We ran r²SCAN on calcite-type InBO3 (space group R-3c) (-3% biaxial strain in the (10-10) plane) and found that its mean electron effective mass is 0.45 electron masses.
When Rb2TaNbO6 (space group Pmm2) (at 10 GPa) is calculated with r²SCAN, the mean electron effective mass is 0.44 electron masses.
When SiSe2 (space group Ibam) (-2.4% uniaxial strain along [001]) is calculated with PBE+D3, the mean electron effective mass is 0.73 electron masses.
When La2Hf2O5Se2 (space group I4/mmm) (at 4 GPa) is calculated with r2SCAN+rVV10, the mean electron effective mass is 0.56 electron masses.
We ran RPBE+U on GeSiO4 (space group Cmmm) (on the lattice of SnSiO4) and found that its mean electron effective mass is 0.18 electron masses.
When CoAlO3 (space group R-3) is calculated with GGA-PBE, the mean electron effective mass is 1.76 electron masses.
We ran DFT-LDA on LuScO3 (space group P3m1) and found that its mean electron effective mass is 0.98 electron masses.
We ran PBE+D3(BJ) on TiSn2S3Se3 (space group P3m1) (remark: doubtful: the gap is so narrow that the bands may be inverted) and found that its mean electron effective mass is 0.72 electron masses.
We ran r²SCAN on Na2La2Si3O10 (space group I4/mmm) (-2.4% biaxial strain in the (001) plane, other dimensions held) and found that its mean electron effective mass is 1.11 electron masses.
We ran GFN1-xTB (tight binding) on W4Se7Te (space group P3m1) (+1% biaxial strain in the (0001) plane) and found that its mean electron effective mass is 0.63 electron masses.
We ran rev-vdW-DF2 on Sn5MgO6 (space group P4mm) (+0.75% biaxial strain in the (001) plane) and found that its mean electron effective mass is 0.40 electron masses.
When Ba2ZrSnO6 (space group P4/mmm) is calculated with GGA-PBE, the mean electron effective mass is 0.30 electron masses.
We ran GFN1-xTB (tight binding) on WMo3S4Se4 (space group Cm) (+4.5% uniaxial strain along [001], other dimensions held) and found that its mean electron effective mass is 0.85 electron masses.
We ran revPBE on CdZnS2 (space group P3m1) (+2.4% biaxial strain in the (10-10) plane, other dimensions held) and found that its mean electron effective mass is 0.14 electron masses.
We ran GGA-PBEsol on YIn2N3 (space group C2/c) and found that its mean electron effective mass is 0.14 electron masses.
When Rb3Na2Br5 (space group I4/mmm) (at 8 GPa) is calculated with GGA-PBE, the mean electron effective mass is 0.33 electron masses.
We ran GFN1-xTB (tight binding) on WMo3S8 (space group Pmm2) (remark: doubtful: it relaxed to a cell whose proportions differ from the given one's by over 8%) and found that its mean electron effective mass is 0.83 electron masses.
We ran r²SCAN on BaPbSn2O6 (space group P4/mmm) (+1% uniaxial strain along [001], other dimensions held) and found that its mean electron effective mass is 0.24 electron masses.
We ran GGA-PBE on BaSrZr2O6 (space group P4/mmm) (-0.75% biaxial strain in the (001) plane) and found that its mean electron effective mass is 0.49 electron masses.
When PdZnP4 (space group Pc) (-3% uniaxial strain along [001], other dimensions held) is calculated with GGA-PBEsol, the mean electron effective mass is 0.30 electron masses.
When Sn2Ge3Se3Te2 (space group R3m) is calculated with GGA-PBEsol (remark: doubtful: the gap is so narrow that the bands may be inverted), the mean electron effective mass is 0.10 electron masses.
We ran GLLB-SC on CaZn2P2 (space group P-3m1) (+0.75% biaxial strain in the (11-20) plane) and found that its mean electron effective mass is 0.32 electron masses.
When YGaAl2N4 (space group C2/m) is calculated with DFT-LDA, the mean electron effective mass is 0.43 electron masses.
We ran WC on Ba2ZrTiO6 (space group Fm-3m) (-1.5% uniaxial strain along [110]) and found that its mean electron effective mass is 0.56 electron masses.
We ran GGA-PBEsol on vacancy-ordered double perovskite Cs2TeCl6 (+2% biaxial strain in the (001) plane, other dimensions held) and found that its mean electron effective mass is 0.66 electron masses.
We ran r²SCAN on BaCaZr2O6 (space group Cmcm) and found that its mean electron effective mass is 0.66 electron masses.
We ran DFT-LDA on hexagonal diamond Si (space group P63/mmc) (remark: doubtful: the gap is so narrow that the bands may be inverted) and found that its mean electron effective mass is 0.27 electron masses. When Si (phase not stated) is measured, the electron mass is 0.19 m_e (smallest effective mass).
We ran GGA-PBEsol on Sc3In2N5 (space group R-3m) (at 4 GPa) and found that its mean electron effective mass is 0.60 electron masses.
When a sheet of Ge4P2BrCl (+6% uniaxial strain in its plane, at right angles to a shortest lattice vector) is calculated with GGA-PBEsol, the mean electron effective mass is 0.45 electron masses.
We ran GGA-PBEsol on BaSrZrTiO6 (space group Pmm2) (+3% biaxial strain in the (001) plane) and found that its mean electron effective mass is 1.37 electron masses.
When Mg2Zn3O5 (space group Imm2) (-3% uniaxial strain along [100]) is calculated with GGA-PBE, the mean electron effective mass is 0.24 electron masses.
We ran GGA-PBE on TlGaAlP3 (space group Imm2) and found that its mean electron effective mass is 0.09 electron masses.